First-principles data

Crystal, Space group, lab value, Functional, Result
HfO2, P42/nmc, HfO2 (phase not stated): Poisson's ratio 0.25 (bulk value), r²SCAN, elastic stiffness constant C44 20.89 GPa; Poisson's ratio ν_H in the Hill approximation 0.349
RbNbCl6, R-3, -, PET-OMAD-S (machine-learned potential), elastic stiffness constant C44 5.66 GPa; Poisson's ratio ν_H in the Hill approximation 0.283; longitudinal sound speed in the polycrystalline material 2.249 km/s; transverse wave speed c_T in a polycrystalline solid 1.238 km/s; θ_D^el 135.7 K
K5AuO2Te, P4/mmm, -, MACE-MPA-0 (machine-learned potential), elastic stiffness constant C44 8.50 GPa; Poisson's ratio ν_H in the Hill approximation 0.283; longitudinal sound speed in the polycrystalline material 3.442 km/s; transverse wave speed c_T in a polycrystalline solid 1.893 km/s; θ_D^el 200.6 K
SnGe4Si, I-4m2, -, PBEsol, elastic stiffness constant C44 48.95 GPa; Poisson's ratio ν_H in the Hill approximation 0.246; empirically estimated Vickers hardness 5.994 GPa; longitudinal sound speed in the polycrystalline material 4.851 km/s; transverse wave speed c_T in a polycrystalline solid 2.816 km/s; θ_D^el 321.7 K
chalcopyrite MgSiP2, I-42d, -, r²SCAN, elastic stiffness constant C44 57.46 GPa; Poisson's ratio ν_H in the Hill approximation 0.293; longitudinal sound speed in the polycrystalline material 7.580 km/s; transverse wave speed c_T in a polycrystalline solid 4.101 km/s; θ_D^el 495.7 K
Co2PdNi, P-6m2, -, SevenNet-0 (machine-learned potential), elastic stiffness constant C44 41.91 GPa; Poisson's ratio ν_H in the Hill approximation 0.377; longitudinal sound speed in the polycrystalline material 5.815 km/s; transverse wave speed c_T in a polycrystalline solid 2.580 km/s; θ_D^el 374.6 K
NaAgC2, P4/mmm, -, PBEsol, elastic stiffness constant C44 3.29 GPa; Poisson's ratio ν_H in the Hill approximation 0.288
MgZr4Zn, P4/mmm, -, SevenNet-l3i5 (machine-learned potential), elastic stiffness constant C44 43.41 GPa; Poisson's ratio ν_H in the Hill approximation 0.358; longitudinal sound speed in the polycrystalline material 4.348 km/s; transverse wave speed c_T in a polycrystalline solid 2.043 km/s; θ_D^el 245.0 K